Simulation summary

Task: estimate the LDA result for a neutral Cd interstitial in Cd8S7Se (Pmm2) (32-atom cell, from the pure elements) (remark: doubtful: it includes the strain energy of another functional's geometry).
Answer: defect formation energy 2.23 eV

Task: estimate the HSE06 result for a neutral Te vacancy defect (next to 2 Mg, 3 Pb and 1 Sn) in triclinic MgPb3Sn2Te6 (P-1) (relative to the pure elements, supercell of 36 atoms) (remark: doubtful: it includes the strain energy of another functional's geometry).
Answer: defect formation energy 2.21 eV

Task: estimate the MACE-MPA-0 (machine-learned potential) result for a neutral Na vacancy (site 2 of 2) in Na2LiTlCl6 (R3) (40-atom cell, from the pure elements).
Answer: defect formation energy 3.68 eV

Q: What does PET-OMat-S (machine-learned potential) give for a neutral Sn-on-Te antisite (3-fold site) in SnSTe (R3m) (24-atom cell, from the pure elements)?
A: The defect formation energy is -0.24 eV.

Task: estimate the LDA result for a neutral W-on-Nb antisite defect (site 2 of 2) in monoclinic Zr2Nb2WC5 (Cm) (relative to the pure elements, supercell of 30 atoms) (remark: doubtful: it includes the strain energy of another functional's geometry).
Answer: defect formation energy 1.23 eV

Task: estimate the PBEsol result for a neutral Al-on-Pt antisite defect in tetragonal PtNi3Al4 (I4/mmm) (relative to the pure elements, supercell of 32 atoms).
Answer: defect formation energy 2.37 eV

Q: What does r²SCAN+D3(BJ)-ATM+SOC give for a neutral N interstitial in Ta2W3Mo2 (C2/m) (28-atom cell, from the pure elements) (remark: doubtful: it includes the strain energy of another functional's geometry)?
A: The defect formation energy is -0.58 eV.

Q: What does r²SCAN+D3(BJ) give for a neutral S-on-Te antisite defect (site 2 of 3) in monoclinic Ga8Te3Se4S (Pm) (relative to the pure elements, supercell of 32 atoms)?
A: The defect formation energy is -0.77 eV.